{"compound": "Cu₂AuAsSe₃S", "space_group": "Cm", "system": "-1.5% uniaxial deformation along [001]", "method": "DFT-PBE", "cell parameter a [Å]": 8.213, "unit-cell edge length b [Å]": 8.032, "unit cell dimension c [Å]": 5.490, "ρ [g/cm^3]": 6.127, "average nearest-neighbor distance ⟨dNN⟩ [Å]": 2.371, "shortest center-to-vertex distance in the S coordination polyhedron [Å]": 2.289}
{"compound": "CoNiO4", "space_group": "R-3m", "system": "-3% uniaxial strain along [11-20]", "method": "PBE+D3(BJ)", "average volume per atom [Å3/atom]": 10}
{"compound": "Pb2STe", "space_group": "C2/m", "system": "C2/m order", "method": "SevenNet-0 (machine-learned potential)", "ΔHf [eV per atom]": -0.5}
{"compound": "TiHfSi₂", "space_group": "Cmmm", "method": "r2SCAN+rVV10", "electronic density of states near the Fermi level (within about 0.2 eV) [states/eV per atom]": 0.497}
{"compound": "LiAlO₂ (lithium aluminium oxide)", "space_group": "Cmmm", "system": "with the lattice vectors of LiGaO₂", "method": "DFT-PBE", "average nearest-neighbor distance ⟨dNN⟩ [Å]": 1.854, "mean bond length between the Al site and its 4 nearest neighbours [Å]": 1.822}
{"compound": "FeInO₃", "space_group": "R3̄c", "method": "DFT-PBEsol", "net magnetization [μB/atom]": 0.5}
{"compound": "TaWS₃Se", "space_group": "P3m1", "method": "DFT (LDA)", "ΔHf [eV per atom]": -1.0}
{"compound": "beta-caesium chloride", "method": "HSE06@PBE", "calculated smallest valence-to-conduction band gap at the same k-point [eV]": 6.351, "experiment": "CsCl (Pm-3m): band gap 8.3 eV"}